Relaxed structures from a DFT study of Rh on Mg's site in MgZn3Se4 (P-43m)

They can include metastable forms and reference structures, such as a clean host or a free molecule. Learned potentials proposed many of the starting structures, and made any amorphous part.

A periodic cell (Mg11RhSe48Zn36, charge +2, atomic moments summing to 0.8 μB), relaxed in r2SCAN:
96
Lattice="5.7376 11.4751 5.7376 5.7376 5.7376 -11.4751 -5.7376 11.4751 -5.7376" pbc="T T T"
Zn 2.89 11.481 -14.317
Zn 0.071 14.37 -14.348
Se 1.479 15.761 -12.926
Se 4.263 24.416 -12.946
Mg -0.024 11.508 -11.479
Zn 2.886 14.357 -11.453
Mg 0.006 17.227 -11.457
Zn 2.856 20.078 -11.474
Mg 5.735 22.949 -11.471
Zn 2.83 8.652 -11.422
Se 4.279 10.02 -10.017
Se 1.469 12.956 -10.008
Se 7.209 12.971 -10
Se -1.463 15.758 -9.994
Se 4.261 15.779 -9.999
Se 1.464 18.7 -10
Se 7.202 18.714 -10.003
Se 4.255 21.492 -10.016
Zn 8.536 17.179 -8.652
Zn 2.849 5.838 -8.601
Zn 5.686 8.609 -8.607
Zn -0.016 8.656 -8.576
Zn 2.874 11.505 -8.596
Zn -2.857 11.57 -8.615
Zn 0.036 14.384 -8.608
Zn 5.709 14.355 -8.62
Zn 2.863 17.242 -8.592
Zn 5.714 20.097 -8.61
Zn 2.863 22.966 -8.625
Se 7.205 9.974 -7.252
Se 4.272 24.474 -7.254
Se 4.275 7.219 -7.193
Se 1.487 10.02 -7.205
Se -1.435 12.955 -7.204
Se 4.272 12.962 -7.203
Se 1.467 15.782 -7.183
Se 7.169 15.776 -7.21
Se 10.012 18.604 -7.163
Se 4.246 18.724 -7.193
Se 1.462 21.517 -7.218
Se 7.205 21.484 -7.198
Zn 2.895 2.917 -5.75
Mg 5.763 11.485 -5.765
Zn -2.845 14.35 -5.802
Zn 8.591 14.369 -5.821
Mg 0.005 5.746 -5.742
Zn -2.847 8.618 -5.661
Zn 2.875 8.645 -5.707
Mg 0.038 11.492 -5.725
Zn 2.862 14.362 -5.74
Mg -0.009 17.236 -5.698
Mg 5.697 17.244 -5.736
Zn 2.832 20.115 -5.74
Se 10.111 15.87 -4.374
Se 1.484 7.207 -4.269
Se -1.423 10.013 -4.257
Se 4.292 10.04 -4.269
Se -4.293 12.806 -4.319
Se 1.485 12.965 -4.26
Se 7.241 12.998 -4.3
Se -1.501 15.718 -4.269
Se 4.251 15.774 -4.264
Se 7.171 18.714 -4.268
Se 1.448 18.746 -4.213
Se 4.223 21.512 -4.238
Zn 0.046 2.897 -2.874
Zn 2.892 5.765 -2.858
Zn 5.733 8.622 -2.87
Zn 2.893 11.505 -2.865
Zn 0.01 14.348 -2.871
Zn 5.73 14.368 -2.899
Zn 2.854 17.229 -2.859
Zn -0.075 20.115 -2.858
Zn 0.043 8.606 -2.847
Zn -2.8 11.416 -2.82
Se 1.467 4.282 -1.453
Se -1.462 7.227 -1.464
Se 4.278 7.226 -1.451
Se 1.487 10.036 -1.469
Se -1.474 12.962 -1.477
Se 4.289 12.98 -1.474
Se 1.463 15.756 -1.467
Se 7.236 15.768 -1.516
Se 4.241 18.724 -1.453
Se 1.391 21.604 -1.336
Rh -0.01 0.075 -0.012
Mg 0.006 5.772 0.006
Zn 2.86 8.618 -0.011
Mg 0 11.492 -0.002
Mg 5.736 11.501 -0.012
Zn 2.868 14.356 -0.011
Se 4.261 10.043 1.465
Se 7.206 12.975 1.454
Se 4.277 15.732 1.49
Se 1.475 18.675 1.474
Zn 2.85 5.74 2.847

A periodic cell (Mg5RhSe24Zn18, charge +3), relaxed in HSE06:
48
Lattice="-5.7376 -5.7376 5.7376 -5.7376 5.7376 5.7376 -5.7376 0 -11.4751" pbc="T T T"
Se -7.242 1.503 -7.156
Zn -8.55 -2.815 -5.84
Mg -5.768 0.005 -5.675
Zn -8.588 2.857 -5.6
Se -10.129 -4.369 -4.384
Se -7.251 -1.512 -4.267
Se -10.018 1.436 -4.271
Zn -2.944 -0.122 -2.925
Zn -11.574 -2.826 -2.808
Zn -8.599 -0.024 -2.85
Zn -5.74 2.83 -2.843
Zn -11.346 2.855 -2.842
Se -7.235 -4.283 -1.511
Se -9.997 -1.53 -1.497
Se -4.334 -1.456 -1.459
Se -12.912 1.504 -1.507
Se -7.224 1.456 -1.465
Se -10.031 4.304 -1.431
Zn -8.612 -2.921 -0.003
Mg -11.43 -0.003 -0.04
Mg -5.797 -0.002 0.036
Zn -8.612 2.848 -0.003
Se -1.372 -1.341 1.355
Se -7.196 4.303 1.429
Se -9.988 -4.283 1.505
Se -12.892 -1.457 1.455
Se -7.228 -1.529 1.492
Se -10 1.456 1.459
Se -4.319 1.504 1.508
Zn -5.653 -2.822 2.803
Zn -8.628 -0.023 2.845
Zn -11.483 2.831 2.836
Zn -5.882 2.858 2.843
Zn -14.276 -0.126 2.924
Zn -2.913 0.121 2.913
Se -4.252 -1.451 4.236
Se -9.976 -1.512 4.263
Se -7.212 1.437 4.27
Se -7.099 -4.367 4.381
Zn -8.642 2.857 5.599
Rh -5.757 -5.708 5.747
Mg -11.458 0.004 5.673
Mg -5.748 -0.014 5.739
Zn -8.677 -2.818 5.837
Se -7.244 -1.449 7.242
Se -9.988 1.504 7.157
Zn -8.579 0.124 8.561
Se -10.136 -1.325 10.135

A periodic cell (Mg5RhSe24Zn18, charge +2, net moment 1 μB), relaxed in HSE06:
48
Lattice="-5.7376 -5.7376 5.7376 -5.7376 5.7376 5.7376 -5.7376 0 -11.4751" pbc="T T T"
Zn -8.683 0.103 -8.527
Se -7.229 1.5 -7.161
Zn -8.588 -2.871 -5.822
Mg -5.758 0.006 -5.682
Zn -8.582 2.906 -5.662
Se -10.138 -4.404 -4.414
Se -12.928 -1.465 -4.276
Se -7.258 -1.513 -4.286
Se -10.011 1.493 -4.282
Zn -11.536 -2.884 -2.86
Zn -2.901 -0.091 -2.887
Zn -8.609 -0.006 -2.874
Zn -11.396 2.918 -2.874
Zn -5.724 2.845 -2.842
Se -7.236 -4.281 -1.515
Se -10 -1.529 -1.515
Se -4.329 -1.452 -1.467
Se -15.728 -1.313 -1.459
Se -12.898 1.511 -1.521
Se -7.215 1.453 -1.467
Se -10.018 4.305 -1.437
Mg -11.429 0.002 -0.05
Zn -8.605 -2.898 -0.003
Mg -5.783 -0.003 0.044
Zn -8.603 2.856 -0.004
Se -1.476 -1.297 1.449
Se -7.191 4.306 1.432
Se -9.976 -4.281 1.509
Se -7.21 -1.532 1.512
Se -12.882 -1.449 1.46
Se -9.992 1.454 1.46
Se -4.315 1.507 1.51
Zn -11.485 2.843 2.834
Zn -5.673 -2.885 2.855
Zn -14.31 -0.091 2.88
Zn -8.601 -0.007 2.868
Zn -5.812 2.914 2.863
Se -9.957 -1.508 4.28
Se -4.28 -1.465 4.269
Se -7.198 1.493 4.275
Se -7.083 -4.402 4.416
Mg -11.452 0.011 5.679
Mg -5.736 0.023 5.735
Zn -8.622 2.909 5.654
Rh -5.734 5.63 5.73
Zn -8.624 -2.869 5.814
Se -9.976 1.503 7.159
Zn -8.525 0.098 8.519

A periodic cell (Mg5RhSe24Zn18, charge +1, net moment 2 μB), relaxed in HSE06:
48
Lattice="-5.7376 -5.7376 5.7376 -5.7376 5.7376 5.7376 -5.7376 0 -11.4751" pbc="T T T"
Se -7.251 1.506 -7.171
Zn -8.613 -2.923 -5.771
Mg -5.783 0 -5.72
Zn -8.617 2.943 -5.697
Se -10.029 -4.417 -4.286
Se -12.923 -1.499 -4.286
Se -7.252 -1.51 -4.285
Se -10.018 1.502 -4.288
Zn -11.496 -2.918 -2.872
Zn -2.927 -0.065 -2.93
Zn -8.617 0 -2.887
Zn -14.273 0.056 -2.937
Zn -11.429 2.941 -2.892
Zn -5.725 2.853 -2.855
Se -7.193 -4.276 -1.465
Se -10.005 -1.508 -1.507
Se -4.316 -1.452 -1.474
Se -15.755 -1.304 -1.456
Se -12.9 1.505 -1.518
Se -7.212 1.451 -1.475
Se -10.012 4.29 -1.433
Zn -8.606 -2.881 -0.003
Mg -11.443 0.004 -0.039
Mg -5.77 -0.001 0.034
Zn -8.604 2.846 -0.004
Se -1.452 -1.294 1.446
Se -7.198 4.289 1.428
Se -10.017 -4.276 1.459
Se -12.895 -1.45 1.468
Se -7.206 -1.512 1.505
Se -9.996 1.452 1.469
Se -4.312 1.501 1.506
Zn -11.484 2.851 2.848
Zn -5.712 -2.92 2.867
Zn -14.283 -0.064 2.923
Zn -8.593 -0.001 2.882
Zn -2.938 0.061 2.93
Zn -5.775 2.939 2.881
Se -7.189 -4.417 4.287
Se -9.962 -1.506 4.28
Se -4.285 -1.499 4.279
Se -7.19 1.502 4.28
Rh -5.736 -5.728 5.734
Mg -11.427 0.004 5.717
Mg -5.736 0.009 5.735
Zn -8.588 2.944 5.686
Zn -8.598 -2.92 5.763
Se -9.954 1.51 7.167

A periodic cell (Mg5RhSe24Zn18, net moment 3 μB), relaxed in HSE06:
48
Lattice="-5.7376 -5.7376 5.7376 -5.7376 5.7376 5.7376 -5.7376 0 -11.4751" pbc="T T T"
Se -7.209 1.477 -7.204
Zn -8.614 -2.876 -5.749
Mg -5.743 0.005 -5.737
Zn -8.616 2.882 -5.736
Se -10.031 -4.29 -4.298
Se -7.21 -1.473 -4.276
Se -10.008 1.468 -4.275
Zn -11.479 -2.877 -2.881
Zn -8.605 -0.003 -2.872
Zn -2.858 -0.005 -2.862
Zn -11.467 2.882 -2.882
Zn -5.735 2.867 -2.871
Se -7.208 -4.273 -1.477
Se -10.008 -1.474 -1.475
Se -4.274 -1.462 -1.468
Se -12.939 1.477 -1.48
Se -7.202 1.464 -1.468
Se -10.01 4.278 -1.466
Zn -8.605 -2.873 -0.004
Mg -11.476 0.003 -0.013
Mg -5.735 0.003 0.007
Zn -8.604 2.87 -0.004
Se -1.443 -1.44 1.441
Se -10.001 -4.274 1.471
Se -12.936 -1.463 1.462
Se -7.202 -1.475 1.469
Se -10.007 1.465 1.461
Se -4.271 1.477 1.473
Se -7.2 4.277 1.46
Zn -5.729 -2.876 2.873
Zn -14.351 -0.005 2.855
Zn -8.605 -0.003 2.865
Zn -2.858 0.007 2.859
Zn -11.474 2.867 2.863
Zn -5.741 2.882 2.875
Se -7.178 -4.29 4.291
Se -10.001 -1.471 4.27
Se -4.265 -1.462 4.262
Se -7.201 1.468 4.268
Rh -5.738 -5.733 5.736
Zn -8.595 -2.876 5.74
Mg -11.468 0.005 5.732
Mg -5.737 -0.001 5.735
Zn -8.594 2.882 5.728
Se -7.208 -1.462 7.207
Se -10 1.477 7.197
Zn -8.614 0.006 8.61
Se -10.031 -1.438 10.03

A periodic cell (Mg5RhSe24Zn18, charge -1, net moment 2 μB), relaxed in HSE06:
48
Lattice="-5.7376 -5.7376 5.7376 -5.7376 5.7376 5.7376 -5.7376 0 -11.4751" pbc="T T T"
Se -7.242 1.472 -7.221
Mg -5.772 -0.004 -5.789
Zn -8.664 2.917 -5.784
Zn -8.623 -2.923 -5.718
Se -7.196 -1.467 -4.284
Se -10.013 1.47 -4.286
Se -9.923 -4.314 -4.187
Zn -11.45 -2.92 -2.891
Zn -5.739 -2.867 -2.858
Zn -8.614 -0.005 -2.888
Zn -2.917 -0.02 -2.93
Zn -11.514 2.913 -2.935
Zn -14.366 -0.056 -2.831
Se -10.021 -1.455 -1.467
Se -4.269 -1.473 -1.463
Se -12.933 1.468 -1.489
Se -7.197 1.458 -1.479
Se -10.013 4.248 -1.469
Se -7.16 -4.272 -1.413
Zn -8.605 -2.851 -0.004
Mg -11.49 0.009 -0.006
Mg -5.721 0.009 0.001
Zn -8.605 2.856 -0.004
Se -10.05 -4.272 1.407
Se -1.376 -1.366 1.376
Se -12.943 -1.473 1.456
Se -7.19 -1.456 1.461
Se -10.012 1.459 1.473
Se -4.276 1.469 1.482
Se -7.198 4.247 1.463
Zn -2.844 -0.057 2.824
Zn -11.471 -2.867 2.851
Zn -5.759 -2.921 2.884
Zn -14.293 -0.02 2.924
Zn -8.596 -0.005 2.88
Zn -5.695 2.912 2.927
Se -7.285 -4.315 4.181
Se -10.014 -1.467 4.278
Se -4.273 -1.497 4.274
Se -7.197 1.469 4.28
Rh -5.735 -5.472 5.735
Zn -8.586 -2.923 5.71
Mg -5.736 -0.02 5.735
Mg -11.439 -0.004 5.784
Zn -8.545 2.918 5.775
Se -7.199 -1.497 7.196
Se -9.967 1.473 7.214
Se -10.096 -1.367 10.092

A periodic cell (Mg5RhSe24Zn18, charge -3), relaxed in HSE06:
48
Lattice="-5.7376 -5.7376 5.7376 -5.7376 5.7376 5.7376 -5.7376 0 -11.4751" pbc="T T T"
Se -7.168 -1.369 -9.89
Se -10.01 -1.444 -7.198
Se -7.162 1.471 -7.183
Zn -8.594 2.903 -5.78
Zn -8.712 -2.939 -5.71
Mg -5.686 0.039 -5.702
Se -10.119 -4.381 -4.378
Se -7.241 -1.463 -4.33
Se -10.025 1.492 -4.287
Se -12.925 -1.457 -4.249
Zn -11.422 -2.94 -2.946
Zn -5.821 -2.887 -2.909
Zn -8.631 -0.009 -2.903
Zn -5.689 2.823 -2.907
Zn -11.527 2.898 -2.873
Zn -2.456 -0.321 -2.454
Se -7.237 -4.296 -1.477
Se -10.015 -1.477 -1.477
Se -4.421 -1.487 -1.502
Se -7.205 1.432 -1.498
Se -10.017 4.278 -1.474
Se -15.634 -1.336 -1.381
Se -12.938 1.473 -1.44
Zn -8.626 2.846 -0.062
Zn -8.649 -2.911 0.025
Mg -11.51 -0.033 -0.013
Mg -5.689 0.063 0.051
Se -7.216 4.243 1.336
Se -7.197 -1.475 1.412
Se -10.037 1.448 1.441
Se -9.922 -4.338 1.543
Se -12.933 -1.476 1.506
Se -4.343 1.579 1.56
Zn -8.642 -0.094 2.831
Zn -14.423 0.057 2.795
Zn -2.899 0.06 2.845
Zn -5.709 -2.916 2.856
Zn -5.956 3.205 3.226
Se -7.252 1.336 4.222
Se -10.045 -1.481 4.287
Se -7.093 -4.179 4.369
Rh -6.437 4.984 5.074
Zn -8.285 3.192 5.506
Mg -5.753 -0.016 5.735
Zn -8.594 -2.922 5.769
Mg -11.432 0.061 5.77
Se -9.919 1.569 7.121
Zn -8.644 0.044 8.571

A periodic cell (Mg5RhSe24Zn18, charge -2, net moment 1 μB), relaxed in HSE06:
48
Lattice="-5.7376 -5.7376 5.7376 -5.7376 5.7376 5.7376 -5.7376 0 -11.4751" pbc="T T T"
Se -7.226 1.452 -7.228
Mg -5.761 -0.008 -5.793
Zn -8.648 2.929 -5.83
Zn -8.663 -2.973 -5.708
Se -7.204 -1.472 -4.295
Se -10.016 1.502 -4.298
Se -9.997 -4.36 -4.246
Zn -11.441 -2.957 -2.925
Zn -5.739 -2.854 -2.86
Zn -14.337 -0.086 -2.865
Zn -8.619 0.012 -2.911
Zn -2.872 0.024 -2.906
Zn -11.552 2.938 -2.946
Se -4.256 -1.465 -1.479
Se -10.016 -1.443 -1.482
Se -12.935 1.461 -1.492
Se -7.19 1.462 -1.489
Se -10.003 4.25 -1.477
Se -7.163 -4.26 -1.417
Zn -8.602 -2.825 -0.007
Mg -11.49 0.012 -0.012
Mg -5.715 0.001 -0.009
Zn -8.598 2.866 -0.011
Se -10.043 -4.262 1.401
Se -1.387 -1.327 1.381
Se -12.947 -1.459 1.455
Se -7.182 -1.453 1.472
Se -4.268 1.445 1.466
Se -10.008 1.465 1.468
Se -7.195 4.253 1.458
Zn -11.463 -2.847 2.839
Zn -2.854 -0.093 2.838
Zn -5.767 -2.972 2.92
Zn -14.329 0.024 2.887
Zn -8.581 0.012 2.892
Zn -5.645 2.919 2.907
Se -7.226 -4.363 4.252
Se -10.005 -1.461 4.277
Se -4.292 -1.515 4.288
Se -7.181 1.499 4.277
Rh -5.698 -5.611 5.696
Zn -8.551 -2.96 5.696
Mg -5.729 -0.008 5.727
Mg -11.44 0.002 5.779
Zn -8.536 2.946 5.806
Se -7.168 -1.509 7.164
Se -9.965 1.468 7.208
Se -10.044 -1.371 10.041

A periodic cell (Mg5RhSe24Zn18, charge +3), relaxed in DD-RSH-CAM:
48
Lattice="-5.7376 -5.7376 5.7376 -5.7376 5.7376 5.7376 -5.7376 0 -11.4751" pbc="T T T"
Se -7.235 1.494 -7.147
Zn -8.545 -2.816 -5.843
Mg -5.768 0.006 -5.67
Zn -8.586 2.854 -5.596
Se -10.138 -4.38 -4.393
Se -7.244 -1.505 -4.272
Se -10.027 1.427 -4.279
Zn -2.946 -0.125 -2.927
Zn -11.578 -2.826 -2.804
Zn -8.599 -0.021 -2.849
Zn -5.741 2.833 -2.844
Zn -11.342 2.852 -2.838
Se -7.227 -4.288 -1.505
Se -10.002 -1.524 -1.491
Se -12.904 1.493 -1.5
Se -7.219 1.453 -1.458
Se -4.343 -1.445 -1.449
Se -10.041 4.314 -1.423
Zn -8.612 -2.921 -0.003
Mg -11.424 -0.003 -0.04
Mg -5.803 -0.001 0.036
Zn -8.612 2.853 -0.003
Se -1.36 -1.333 1.345
Se -12.883 -1.447 1.445
Se -7.185 4.314 1.42
Se -9.996 -4.288 1.5
Se -7.224 -1.522 1.486
Se -10.006 1.452 1.452
Se -4.328 1.493 1.501
Zn -5.65 -2.821 2.798
Zn -8.628 -0.02 2.844
Zn -11.482 2.834 2.838
Zn -5.886 2.855 2.84
Zn -14.274 -0.128 2.925
Zn -2.915 0.123 2.916
Se -4.259 -1.447 4.244
Se -9.982 -1.505 4.268
Se -7.203 1.427 4.278
Se -7.09 -4.379 4.39
Zn -8.644 2.854 5.595
Rh -5.757 -5.708 5.747
Mg -11.457 0.005 5.668
Mg -5.748 -0.018 5.739
Zn -8.682 -2.819 5.84
Se -9.995 1.494 7.148
Se -7.237 -1.445 7.234
Zn -8.578 0.125 8.558
Se -10.148 -1.317 10.146

A periodic cell (Mg5RhSe24Zn18, charge +2, net moment 1 μB), relaxed in DD-RSH-CAM:
48
Lattice="-5.7376 -5.7376 5.7376 -5.7376 5.7376 5.7376 -5.7376 0 -11.4751" pbc="T T T"
Zn -8.688 0.108 -8.52
Se -7.221 1.49 -7.151
Zn -8.586 -2.873 -5.825
Mg -5.758 0.005 -5.678
Zn -8.581 2.907 -5.663
Se -10.147 -4.416 -4.423
Se -12.919 -1.461 -4.286
Se -7.253 -1.507 -4.292
Se -10.019 1.488 -4.29
Zn -11.54 -2.884 -2.858
Zn -2.902 -0.093 -2.887
Zn -8.611 -0.003 -2.876
Zn -11.397 2.92 -2.873
Zn -5.725 2.847 -2.841
Se -7.229 -4.287 -1.51
Se -10.006 -1.523 -1.51
Se -4.338 -1.444 -1.459
Se -15.729 -1.304 -1.458
Se -7.21 1.448 -1.461
Se -12.888 1.501 -1.514
Se -10.026 4.314 -1.429
Mg -11.425 0.001 -0.05
Zn -8.605 -2.899 -0.003
Mg -5.788 -0.004 0.043
Zn -8.603 2.858 -0.004
Se -1.474 -1.286 1.446
Se -7.183 4.315 1.424
Se -9.983 -4.287 1.504
Se -7.204 -1.527 1.508
Se -12.873 -1.441 1.451
Se -9.997 1.449 1.454
Se -4.326 1.498 1.503
Zn -11.485 2.844 2.834
Zn -5.67 -2.886 2.854
Zn -14.309 -0.093 2.881
Zn -8.599 -0.004 2.87
Zn -5.81 2.917 2.863
Se -9.962 -1.502 4.286
Se -4.289 -1.462 4.278
Se -7.189 1.488 4.283
Se -7.076 -4.413 4.426
Mg -11.453 0.011 5.676
Mg -5.735 0.023 5.734
Zn -8.624 2.91 5.654
Rh -5.734 5.625 5.73
Zn -8.628 -2.87 5.817
Se -9.984 1.494 7.149
Zn -8.52 0.101 8.513

A periodic cell (Mg5RhSe24Zn18, charge +1, net moment 2 μB), relaxed in DD-RSH-CAM:
48
Lattice="-5.7376 -5.7376 5.7376 -5.7376 5.7376 5.7376 -5.7376 0 -11.4751" pbc="T T T"
Se -7.245 1.499 -7.165
Zn -8.612 -2.924 -5.768
Mg -5.784 0.001 -5.723
Zn -8.617 2.942 -5.698
Se -10.03 -4.424 -4.288
Se -12.91 -1.498 -4.298
Se -7.241 -1.499 -4.293
Se -10.027 1.494 -4.297
Zn -11.493 -2.919 -2.87
Zn -2.93 -0.061 -2.934
Zn -8.619 0.001 -2.889
Zn -14.266 0.054 -2.943
Zn -11.43 2.941 -2.892
Zn -5.725 2.853 -2.855
Se -7.181 -4.284 -1.453
Se -10.013 -1.498 -1.496
Se -4.323 -1.442 -1.467
Se -15.751 -1.3 -1.459
Se -7.205 1.444 -1.471
Se -12.894 1.497 -1.51
Se -10.018 4.297 -1.425
Zn -8.606 -2.882 -0.003
Mg -11.442 0.006 -0.038
Mg -5.771 0.002 0.032
Zn -8.604 2.845 -0.004
Se -10.031 -4.284 1.447
Se -1.456 -1.289 1.447
Se -7.19 4.297 1.419
Se -7.198 -1.502 1.494
Se -12.887 -1.442 1.46
Se -10.004 1.444 1.464
Se -4.318 1.492 1.498
Zn -11.484 2.851 2.849
Zn -5.717 -2.922 2.866
Zn -14.279 -0.06 2.926
Zn -8.591 0.002 2.883
Zn -2.945 0.06 2.937
Zn -5.773 2.939 2.88
Se -7.189 -4.426 4.29
Se -9.973 -1.494 4.289
Se -4.299 -1.498 4.29
Se -7.179 1.494 4.288
Rh -5.736 -5.731 5.734
Mg -11.427 0.005 5.721
Mg -5.736 0.008 5.735
Zn -8.588 2.942 5.685
Zn -8.6 -2.921 5.759
Se -9.96 1.502 7.162

A periodic cell (Mg5RhSe24Zn18, net moment 3 μB), relaxed in DD-RSH-CAM:
48
Lattice="-5.7376 -5.7376 5.7376 -5.7376 5.7376 5.7376 -5.7376 0 -11.4751" pbc="T T T"
Se -7.196 1.463 -7.196
Zn -8.611 -2.873 -5.749
Mg -5.739 0.002 -5.74
Zn -8.611 2.876 -5.739
Se -10.02 -4.284 -4.286
Se -7.199 -1.462 -4.288
Se -10.011 1.462 -4.279
Zn -11.48 -2.873 -2.877
Zn -8.603 -0.005 -2.87
Zn -2.866 -0.003 -2.87
Zn -11.47 2.876 -2.878
Se -7.195 -4.279 -1.465
Se -10.019 -1.464 -1.463
Se -4.277 -1.459 -1.462
Se -12.93 1.464 -1.465
Se -7.195 1.461 -1.462
Se -10.017 4.282 -1.464
Zn -8.605 -2.873 -0.004
Mg -11.477 0.001 -0.006
Mg -5.734 0 0.001
Zn -8.605 2.872 -0.004
Se -1.448 -1.444 1.448
Se -10.014 -4.279 1.458
Se -12.934 -1.46 1.456
Se -7.191 -1.465 1.458
Se -10.014 1.461 1.455
Se -4.28 1.464 1.459
Se -7.193 4.28 1.457
Zn -11.472 -2.869 2.867
Zn -5.728 -2.873 2.869
Zn -14.343 -0.003 2.863
Zn -8.606 -0.005 2.863
Zn -2.863 0.01 2.863
Zn -11.475 2.869 2.863
Zn -5.738 2.876 2.871
Se -7.189 -4.283 4.279
Se -10.012 -1.461 4.282
Se -4.275 -1.451 4.274
Se -7.198 1.462 4.272
Rh -5.737 -5.727 5.735
Zn -8.599 -2.873 5.74
Mg -11.472 0.003 5.735
Mg -5.737 0.006 5.735
Zn -8.597 2.876 5.732
Se -7.198 -1.452 7.196
Se -10.012 1.463 7.189
Zn -8.609 0.009 8.605
Se -10.024 -1.442 10.023

A periodic cell (Mg5RhSe24Zn18, charge -1, net moment 2 μB), relaxed in DD-RSH-CAM:
48
Lattice="-5.7376 -5.7376 5.7376 -5.7376 5.7376 5.7376 -5.7376 0 -11.4751" pbc="T T T"
Se -7.236 1.464 -7.215
Mg -5.772 -0.005 -5.79
Zn -8.658 2.911 -5.78
Zn -8.613 -2.914 -5.717
Se -7.185 -1.457 -4.287
Se -10.016 1.46 -4.29
Se -9.9 -4.29 -4.164
Zn -11.45 -2.91 -2.88
Zn -5.739 -2.87 -2.86
Zn -8.613 -0.004 -2.886
Zn -2.926 -0.023 -2.939
Zn -11.511 2.906 -2.93
Zn -14.358 -0.056 -2.838
Se -4.279 -1.47 -1.458
Se -10.024 -1.445 -1.456
Se -12.926 1.461 -1.482
Se -7.191 1.451 -1.474
Se -10.018 4.251 -1.459
Se -7.151 -4.277 -1.404
Zn -8.605 -2.852 -0.004
Mg -11.49 0.01 -0.003
Mg -5.721 0.009 -0.001
Zn -8.605 2.851 -0.004
Se -10.058 -4.277 1.398
Se -7.186 -1.446 1.449
Se -1.393 -1.385 1.393
Se -12.933 -1.47 1.452
Se -10.017 1.452 1.468
Se -4.284 1.461 1.476
Se -7.193 4.25 1.454
Zn -2.852 -0.057 2.83
Zn -11.47 -2.869 2.853
Zn -5.759 -2.911 2.874
Zn -14.284 -0.023 2.933
Zn -8.597 -0.005 2.879
Zn -5.698 2.906 2.922
Se -7.308 -4.291 4.158
Se -10.025 -1.457 4.282
Se -4.283 -1.493 4.284
Se -7.193 1.46 4.283
Rh -5.735 -5.465 5.735
Zn -8.596 -2.914 5.71
Mg -5.736 -0.017 5.735
Mg -11.439 -0.005 5.785
Zn -8.551 2.912 5.772
Se -7.19 -1.493 7.186
Se -9.973 1.465 7.208
Se -10.079 -1.385 10.076

A periodic cell (Mg5RhSe24Zn18, charge -2, net moment 1 μB), relaxed in DD-RSH-CAM:
48
Lattice="-5.7376 -5.7376 5.7376 -5.7376 5.7376 5.7376 -5.7376 0 -11.4751" pbc="T T T"
Se -7.222 1.447 -7.219
Mg -5.761 -0.01 -5.795
Zn -8.643 2.927 -5.824
Zn -8.659 -2.968 -5.705
Se -7.196 -1.466 -4.302
Se -10.019 1.494 -4.302
Se -9.993 -4.346 -4.234
Zn -11.444 -2.949 -2.919
Zn -5.742 -2.858 -2.862
Zn -14.334 -0.082 -2.867
Zn -8.62 0.011 -2.911
Zn -2.873 0.027 -2.909
Zn -11.547 2.937 -2.945
Se -4.265 -1.461 -1.478
Se -10.023 -1.436 -1.472
Se -12.926 1.459 -1.488
Se -7.185 1.453 -1.485
Se -10.006 4.253 -1.47
Se -7.156 -4.268 -1.408
Zn -8.603 -2.828 -0.007
Mg -11.491 0.013 -0.011
Mg -5.714 0.001 -0.011
Zn -8.598 2.861 -0.011
Se -10.051 -4.271 1.393
Se -1.395 -1.337 1.39
Se -7.192 4.257 1.45
Se -12.937 -1.455 1.453
Se -7.176 -1.446 1.463
Se -4.277 1.44 1.46
Se -10.013 1.456 1.464
Zn -11.461 -2.851 2.841
Zn -2.857 -0.088 2.84
Zn -5.77 -2.966 2.915
Zn -14.327 0.028 2.889
Zn -8.581 0.011 2.892
Zn -5.651 2.916 2.903
Se -7.237 -4.349 4.247
Se -10.014 -1.454 4.284
Se -4.297 -1.507 4.293
Se -7.178 1.491 4.281
Rh -5.691 -5.62 5.69
Zn -8.556 -2.953 5.699
Mg -5.728 -0.006 5.726
Mg -11.439 0.001 5.782
Zn -8.537 2.946 5.801
Se -7.162 -1.498 7.158
Se -9.968 1.466 7.2
Se -10.034 -1.39 10.029

A periodic cell (Mg5RhSe24Zn18, charge -3), relaxed in DD-RSH-CAM:
48
Lattice="-5.7376 -5.7376 5.7376 -5.7376 5.7376 5.7376 -5.7376 0 -11.4751" pbc="T T T"
Se -7.173 -1.36 -9.897
Se -10.016 -1.437 -7.194
Se -7.154 1.462 -7.171
Zn -8.6 2.904 -5.783
Zn -8.714 -2.943 -5.715
Mg -5.681 0.036 -5.697
Se -10.127 -4.393 -4.388
Se -12.92 -1.45 -4.253
Se -7.235 -1.461 -4.339
Se -10.032 1.483 -4.292
Se -4.176 1.375 -4.186
Zn -11.425 -2.945 -2.947
Zn -5.819 -2.886 -2.909
Zn -8.632 -0.014 -2.902
Zn -5.684 2.813 -2.904
Zn -11.533 2.9 -2.881
Zn -2.448 -0.316 -2.445
Se -7.232 -4.305 -1.476
Se -10.022 -1.479 -1.466
Se -4.429 -1.475 -1.493
Se -7.201 1.424 -1.491
Se -10.025 4.28 -1.468
Se -15.638 -1.329 -1.386
Se -12.93 1.464 -1.436
Zn -8.625 2.845 -0.058
Zn -8.647 -2.921 0.029
Mg -11.511 -0.035 -0.013
Mg -5.69 0.068 0.054
Se -7.207 4.255 1.328
Se -7.191 -1.469 1.401
Se -10.042 1.439 1.437
Se -12.922 -1.478 1.5
Se -4.364 1.585 1.563
Zn -5.709 -2.912 2.849
Zn -8.644 -0.097 2.831
Zn -14.425 0.051 2.791
Zn -2.905 0.066 2.845
Zn -5.964 3.21 3.235
Se -7.245 1.321 4.229
Se -10.055 -1.475 4.294
Se -7.088 -4.171 4.373
Rh -6.42 5.006 5.089
Zn -8.276 3.198 5.497
Mg -5.752 -0.02 5.736
Zn -8.6 -2.919 5.771
Mg -11.431 0.066 5.769
Se -9.918 1.575 7.099
Zn -8.646 0.05 8.564
